Calculated properties

## hexagonal NbAu2 (No. 191), Mn on the Nb site, 1 of 9 replaced
HSE12s results
electronic density of states near the Fermi level (within about 0.4 eV): 0.311 states/eV per atom
spin polarisation in the vicinity of the Fermi level: 6.30 %
maximum local spin moment: 4.653 μ_B

## LaAl2Si2 (I4/mmm)
HSE06 results
electronic density of states near the Fermi level (within about 0.4 eV): 0.418 states/eV per atom

## ScMnFe4 (F-43m), Mo substituting for Fe, 25% Mo
PBEsol+SOC results
remark: doubtful
electronic density of states near the Fermi level (within about 0.4 eV): 0.880 states/eV per atom
net spin magnetic moment per cell: 7.222 μ_B
maximum local spin moment: 3.309 μ_B
maximum magnitude of the site-projected orbital moment: 0.045 μ_B

## YCo2SiP (I4mm), S substituting for P, 1 in 5
PBEsol results
electronic density of states near the Fermi level (within about 0.4 eV): 0.645 states/eV per atom
spin polarisation in the vicinity of the Fermi level: 12.68 %
net spin magnetic moment per cell: 3.617 μ_B
maximum local spin moment: 0.415 μ_B

## trigonal TaWSe2Te2 (No. 156)
r²SCAN+rVV10+SOC results
electronic density of states near the Fermi level (within about 0.4 eV): 0.374 states/eV per atom

## Mg2TiPd9 (P4/mmm), W substituting for Ti, 1 in 4
HSE06 results
electronic density of states near the Fermi level (within about 0.4 eV): 0.565 states/eV per atom

## β-CoAl, Zn on the Co site, 1 of 16 replaced
r2SCAN results
electronic density of states near the Fermi level (within about 0.4 eV): 0.469 states/eV per atom

## orthorhombic Ni5CuGe2 (No. 55), Bi on the Ge site, 1 of 8 replaced
HSE06 results
electronic density of states near the Fermi level (within about 0.4 eV): 0.347 states/eV per atom